Calculated properties

We ran HSE06 on a (001)-oriented tetragonal VWO₄ surface (P4̄2₁m) (11.1 Å film) and found that its largest on-site spin moment is 1.720 Bohr magnetons. When a Bi dopant on a Se site (BiSe) (site 2 of 3) in trigonal Mo₂WS₃Se₃ (P3m1) (1 in 12) is calculated with MGGAC, the largest on-site spin moment is 0.155 Bohr magnetons. When a (100)-oriented tetragonal UOSe surface (P4/nmm) (7.6 Å film) is calculated with PBEsol, the largest on-site spin moment is 1.739 Bohr magnetons. We ran r²SCAN+rVV10 on a neutral Br interstitial in MoOBr4 (I4) (30-atom cell) (remark: doubtful) and found that its largest on-site spin moment is 0.269 Bohr magnetons. When orthorhombic AlGaMnO₄ (Cmcm) is calculated with LDA (remark: not the ground state), the largest on-site spin moment is 4.452 Bohr magnetons. We ran r2SCAN on a (112̄0)-oriented trigonal CoSnMgF₆ surface (P312) (10.6 Å film) and found that its largest on-site spin moment is 2.677 Bohr magnetons. We ran PBEsol on a (001)-oriented orthorhombic Gd₂Te₃ surface (Pnma) (11.6 Å film) and found that its largest on-site spin moment is 6.956 Bohr magnetons. We ran PBEsol on a (010)-oriented double perovskite CoCa₂TeO₆ surface (11.2 Å film) and found that its largest on-site spin moment is 2.692 Bohr magnetons.